CoAlO3 in R3c
functional: r2SCAN+U
net magnetic moment μ: 0.00 μB/atom

Hf2Zr3AlSi2N in C2/c
functional: r2SCAN meta-GGA
net magnetic moment μ: 0.00 μB/atom

HfRb$_2$Te$_2$F in #164
functional: r2SCAN+rVV10
remark: the magnetic order is undecided
net magnetic moment μ: 0.03 μB/atom

Cs4CuTa3F22 in P-1
functional: r2SCAN+rVV10
net magnetic moment μ: 0.00 μB/atom